crystal  symmetry  case  method  volume [Å³ per atom]
W3Hf5Si6Ge2  #25  [010] axis strained uniaxially by +2.4%  PET-OMAD-S (machine-learned potential)  16.6
Co6PtNi  #187  [11-20] axis strained uniaxially by +2%  EAM (force field)  11.4